Computed values

Lu(SeO3)Cl [Pnma] by a fit to the RPA's screening (on r²SCAN's bands) → inverse screening length 1.33 Å⁻¹
La2Zn2O5 [Pnma] by a fit to the RPA's screening (on r²SCAN's bands) → inverse screening length 1.42 Å⁻¹
tetragonal Bi₂OS₂ [P4/nmm] by a fit to the RPA's screening (on r²SCAN's bands) → inverse screening length 1.24 Å⁻¹
tetragonal Ba₃In₂O₅Te [P4/mmm] by a fit to the RPA's screening (on r²SCAN's bands) → inverse screening length 1.30 Å⁻¹
CdZn4Se5 [I-4m2] by a fit to the RPA's screening (on r²SCAN's bands) → inverse screening length 1.21 Å⁻¹
HgZn2S3 [Cc] by a fit to the RPA's screening (on r²SCAN's bands) → inverse screening length 1.26 Å⁻¹
cubic LiSiB [F4̄3m] by a fit to the RPA's screening (on r²SCAN's bands) → inverse screening length 1.33 Å⁻¹
BaGa2SiSe6 [P1] by a fit to the RPA's screening (on r²SCAN's bands) → inverse screening length 1.20 Å⁻¹